First-principles data

[scalar-relativistic r2SCAN] pair of neutral Ni and Tl atoms in vacuum, lowest electronic state found: energy of the next electron configuration found above the lowest (2.2 Å apart) = 0.39 eV
[RPBE ΔSCF on r2SCAN+rVV10 geometries] clean Cu(111) surface, C atom (in C5MoO5; bonded to O and Mo; one of 3 alike) of the adsorbed product of the step Mo(CO)6 → Mo(CO)5* + CO*, coverage 1.14 per nm² (remark: not checked against measurements; the product may have lower forms): core-level C 1s binding-energy shift (relative to C bonded to O and Mo in gaseous hexacarbonylmolybdenum, after adding the adsorbate-free surface's work function) = -2.58 eV
[rev-vdW-DF2] I incorporated at one Si lattice site in the surface plane of CoSi(100) with mixed Co–Si termination, I relaxes off the site (remark: this method missed its lab check on pure metals): segregation energy (from the like site 4.4 Å deep, negative if this site is favored) = -5.64 eV
[r2SCAN+rVV10] Mo(NMe2)4 adsorbed on Si(100)-(2×1), with one Cl on each dimer atom, coverage 0.85 per nm², intact (remark: the gap nearly closes, so it's sensitive to the cell and method): net Bader charge on the adsorbate = 0.48 e, vacuum level shift on adsorption = -2.12 eV, magnitude of the adsorbate's Hirshfeld spin moment = 0.54 μB
[rev-vdW-DF2] RhCl2 on Rh(211) with 3.7 preadsorbed Cl atoms per nm², 1.07 nm² cell: net Bader charge on the adsorbate = -0.43 e, work function change on adsorption = 0.02 eV, highest harmonic wavenumber of the adsorbate = 284 cm-1
[ωB97M-V/C-PCM//B3LYP-D4] H2O2-mediated cleavage of the Ta–N bond in aqueous solution (O–O bond preserved, oxidised tantalum nitride surface modelled as a TaO(OH)2-NHTaO(OH)2 cluster), 3 further explicit waters, etchant at 1 mol/L, a path on which the metal first binds the new group (remark: this method missed its lab check; includes the metal's uptake of water; the metal may hold too few waters; forms with a further bridge, which can be much lower, were left out): Gibbs energy of the reactant complex relative to the separated reactants (25 °C) = -75.4 kJ/mol, Gibbs energy of the first transition state relative to the separated reactants (Ta-O forms, 25 °C) = -80.4 kJ/mol, Gibbs energy of the first intermediate relative to the separated reactants (with the bond whole and a new group other than water on the metal, 25 °C) = -101.1 kJ/mol, Gibbs energy of the second transition state relative to the separated reactants (2 H transfers, 25 °C) = -107.5 kJ/mol, Gibbs energy of the second intermediate relative to the separated reactants (with the bond whole and a new group other than water on the metal, 25 °C) = -122.5 kJ/mol, Gibbs energy of the product complex relative to the separated reactants (25 °C) = -140.6 kJ/mol
[DFT (r2SCAN)] amorphous phase of InGaZnO4 (3 K/ps quench), 11 O atoms (those within 4 Å of the defect) at an O vacancy (charge +2; the missing O was bonded to 1 In, 2 Ga and 1 Zn; nearest metals In at 2.2 Å, Zn at 2.4 Å, Ga at 2.5 Å, Ga at 2.8 Å and In at 3.1 Å) (remark: not checked against measurements; a learned potential made the glass; without the cell's charged background, about 0.2 eV higher per unit of positive charge): mean initial-state O 1s binding-energy shift (relative to the same atoms without the defect) = 0.27 eV
[hybrid DFT (HSE06)] HZO (HfZrO4) (No. 65), Zr-site B (B_Zr), with the pure elements as reservoirs (remark: a hybrid suits this metal reservoir poorly; not checked against measurements): formation energy with Fermi level in mid gap = 5.92 eV, most stable charge with Fermi level in mid gap = -1 e, formation energy with Fermi level at valence band top (charge +3) = 4.21 eV, formation energy with Fermi level at valence band top (charge -1) = 8.58 eV
[DD-PBE0 on HSE06 geometries] gallium nitride (GaN), vacancy–Fe defect pair (Va_N–Fe_Ga), charge 0, spin 2, about Cs symmetry, nucleus: Ga with 4 N at 1.91 to 1.96 Å, 3.21 Å from the atom with the most spin, mean of 2 alike: quadrupole coupling eQVzz/h of ⁶⁹Ga = -9.20 MHz, net spin on the atom (in its Voronoi cell) = 0.006 electrons
[hybrid DFT (HSE06)] bixbyite indium oxide (No. 206), F–Ge defect pair (F_i–Ge_In), charge +1, spin 1/2, on the In site with 6 O at a mean 2.18 Å, about C1 symmetry, nucleus: O with 1 Ge at 2.00 Å and 3 In at 2.21 to 2.28 Å, 2.38 Å from the atom with the most spin (remark: a lower, rearranged state exists): principal ¹⁷O hyperfine value (smallest in size) = -4.07 MHz, principal ¹⁷O hyperfine value (middle in size) = -4.37 MHz, principal ¹⁷O hyperfine value (largest in size) = -73.6 MHz, core-polarization part of the isotropic ¹⁷O hyperfine coupling = 19.7 MHz
[ωB97M-V with measured sublimation enthalpies and rev-vdW-DF2's formation energy of the solid] reaction Ru(tmm)(CO)3(g) + 6 Al(CH3)3(g) → RuAl6(s) + CH3CCH(g) + 1/2 C2H2(g) + 3 CO(g) + 1/2 H2(g) + 18 CH3(g), tmm: trimethylenemethane (remark: this method missed its lab check): reaction enthalpy at 298 K = 32.97 eV
[harmonic transition-state theory on RPBE//rev-vdW-DF2] surface reaction Al(CH3CH(CH2)CH3)2(Me-amd)(ads) → Al(CH3CH(CH2)CH3)(Me-amd)(ads) + CH3CH(CH2)CH3(ads) on Al/Ir-terminated IrAl(110), Me-amd: N,N'-dimethylacetamidinate: log10 of the forward rate constant in s⁻¹ (200 °C) = 10.6, log10 of the forward rate constant in s⁻¹ (300 °C) = 11.0, log10 of the forward rate constant in s⁻¹ (400 °C) = 11.3, log10 of the backward rate constant in s⁻¹ (300 °C, per site at unit coverages) = 2.1, log10 of the reaction probability per collision from the gas (300 °C) = -11.7